Calculated properties

Q: What does LDA give for SrMgZnGa2 (space group I-4m2)?
A: The near-Fermi-level density of states (DOS, window half-width ≈ 0.2 eV) is 0.405 states/eV per atom.

Q: What does r²SCAN+D3(BJ)-ATM give for CaIrO4 (space group P21/c, No. 14) (remark: doubtful: it includes the strain energy of another functional's geometry)?
A: The enthalpy of formation is -1.60 eV/atom.

Q: What does r²SCAN+SOC give for the (110) surface of Zr5MoRh4 (space group P4/mmm, No. 123) (9.3 Å film)?
A: The vacuum work function is 3.94 eV.

Task: estimate the rev-vdW-DF2 result for Nb2IrS6 (space group C2/m, No. 12).
Answer: near-Fermi-level density of states (DOS, window half-width ≈ 0.2 eV) 0.168 states/eV per atom

Q: What does PBEsol give for Cu3Al3SiSe8 (space group P-4)?
A: The enthalpy of formation is -0.56 eV/atom.

Q: What does optPBE-vdW give for MgScNi (space group P-62m, No. 189) (remark: without LO-TO splitting)?
A: The highest-frequency Γ mode without LO–TO splitting is 315 cm-1.

Q: What does PBEsol give for a neutral Zr-site vacancy (V_Zr) (site 1 of 2) in Zr2TiGeO8 (space group P1, No. 1) (36-atom cell)?
A: The total magnetization of the cell is 4 μB and the largest single-site spin moment (m_max) is 0.955 μB.

Q: What does BEEF-vdW give for Sr2PdGa10 (space group I4/mmm, No. 139)?
A: The near-Fermi-level density of states (DOS, window half-width ≈ 0.4 eV) is 0.292 states/eV per atom.

Q: What does HSEsol give for Ti2VMo2 (space group R-3m)?
A: The near-Fermi-level density of states (DOS, window half-width ≈ 0.2 eV) is 0.911 states/eV per atom.

Task: estimate the rVV10 result for a two-dimensional (2D) nanosheet of Mn2GeI6 (space group P-31m, No. 162) (2 layers) (remark: not the ground state).
Answer: VBM depth below vacuum 5.66 eV

Task: estimate the r2SCAN result for the (10-11) surface of Pt2NiIn4 (space group R-3m, No. 166) (7.2 Å film).
Answer: surface energy σ 0.84 J/m^2

Task: estimate the r2SCAN result for the (101) surface of Ru2Co2CuAl5 (space group P4/mmm, No. 123) (11.6 Å film).
Answer: mean nearest-neighbour distance 2.475 Å, z_max − z_min of the slab's atomic positions 11.03 Å and closest atom–atom distance 2.395 Å

Task: estimate the HSE06 result for the (001) surface of Pd3Ni2 (space group C2/c, No. 15) (8.6 Å film).
Answer: net magnetic moment μ 0.60 Bohr magnetons per atom

Task: estimate the PET-MAD-S 1.6 (machine-learned potential) result for TiIrZn2 (space group P21/m, No. 11) (remark: without LO-TO splitting).
Answer: highest-frequency Γ mode without LO–TO splitting 287 cm-1

Q: What does rMS-RPBEl give for LiSi2As3 (space group Imm2, No. 44)?
A: The mean atomic volume is 22.1 Å³ per atom.

Task: estimate the r2SCAN result for a neutral Se-site vacancy (V_Se) (site 1 of 2) in Cd2SSe (space group I212121, No. 24) (32-atom cell).
Answer: theoretical largest energy gap near the Fermi level 1.313 eV and theoretical occupied-unoccupied gap 1.313 eV

Task: estimate the PBEsol result for AgInBi (space group F-43m, No. 216).
Answer: softest optical mode frequency at q = 0 (negative if unstable) 76.88 cm-1

Q: What does rVV10 give for a two-dimensional (2D) nanosheet of Sn4GeSe10 (space group C2/m, No. 12) (2 layers)?
A: The VBM depth below vacuum is 6.03 eV.

Task: estimate the PET-OMAD-S (machine-learned potential) result for Sc2InN3 (space group Pmmn).
Answer: enthalpy of formation -1.32 eV/atom

Task: estimate the PET-OMat-S (machine-learned potential) result for Mg substituting for Sc (Mg_Sc) in ScO2 (space group C2/m, No. 12) (1 in 8).
Answer: substitutional energy 4.05 eV

Task: estimate the PBEsol result for TaTi4Nb4 (space group Fmm2, No. 42).
Answer: near-Fermi-level density of states (DOS, window half-width ≈ 0.4 eV) 1.565 states/eV per atom, highest Γ-point phonon frequency of the simulation cell 209.6 cm-1 and ΔE_mix vs. Fmmm Ta5Nb4 and Fmmm Ti5Nb4 12.87 meV atom⁻¹

Task: estimate the MGGAC result for a neutral native Se interstitial (Se_i) in TiSn3S7Se (space group R3m, No. 160) (24-atom cell) (remark: doubtful: the moment doesn't fit the electron count, so bands are partly filled on this k-mesh).
Answer: total magnetization of the cell 1.082 μB and largest single-site spin moment (m_max) 0.453 μB

Q: What does LDA give for the (110) surface of LaYAgAl (space group P4mm, No. 99) (7.6 Å film)?
A: The near-Fermi-level density of states (DOS, window half-width ≈ 0.2 eV) is 1.075 states/eV per atom.

Q: What does LDA give for neutral interstitial N (N_i) in Yb5Ag3 (space group Fmmm, No. 69) (32-atom cell)?
A: The near-Fermi-level density of states (DOS, window half-width ≈ 0.4 eV) is 0.523 states/eV per atom.